DFT results

Within PBEsol, GaLaCaSi (Amm2, No. 38) is found to have a density of states within about 0.4 eV of the Fermi level of 0.556 states/eV per atom.

Be2TeO (P-4m2, No. 115) was studied in rMS-RPBEl, where its density of states within about 0.4 eV of the Fermi level equals 0.127 states/eV per atom.

InAl3Te4 (Pm-3m, No. 221) was studied in HSE06, where its density of states within about 0.4 eV of the Fermi level equals 0.355 states/eV per atom and its energy of mixing from InTe and AlTe in the Fm-3m structure equals 35.21 meV/atom.

Within rVV10, PtSSe (P3m1) (at 6 GPa) is found to have a density of states within about 0.4 eV of the Fermi level of 0.259 states/eV per atom.

Within AM05, Ir3Fe (P4/mmm, No. 123) ((110) plane strained biaxially by +2.4%) is found to have a density of states within about 0.4 eV of the Fermi level of 1.130 states/eV per atom and a largest spin moment on one atom of 2.495 μB.

Within vdW-DF-cx, MoWTi2S2Se6 (Pmm2, No. 25) ((010) in-plane biaxial strain of +2%, no out-of-plane cell relaxation) is found to have a density of states within about 0.4 eV of the Fermi level of 0.595 states/eV per atom.

CoSi2 (I4/mcm, No. 140) (using the CoGe2 cell parameters) was studied in LDA, where its density of states within about 0.4 eV of the Fermi level equals 0.412 states/eV per atom.

Within HSE06, Al2GaInSb4 (C2/m, No. 12) is found to have a density of states within about 0.4 eV of the Fermi level of 0.475 states/eV per atom.